Task: estimate the transition-state theory on rev-vdW-DF2//r²SCAN+rVV10 (no better than guessing on published processes) result for the initial uptake of tetrakis(dimethylamido)hafnium after the inhibitor 3-hexyne (100 Pa; a full layer wherever it stays) on bare Mo(110) surface relative to amorphous HfO2 with 6.7 OH nm⁻² (precursor partial pressure 10 Pa) (remark: this method missed its lab check on sticking probabilities; first steps on ideal surfaces, not a film's selectivity; one patch of a glass that a learned potential made; this approach missed its lab check on selectivity; uptake on Mo(110) is rough).
Answer: log10 of the uptake rate on Mo(110) over that on HfO2 (150 °C) -30.2, log10 of the uptake rate on Mo(110) over that on HfO2 (250 °C) -26.3 and log10 of the uptake rate on Mo(110) over that on HfO2 (350 °C) -23.5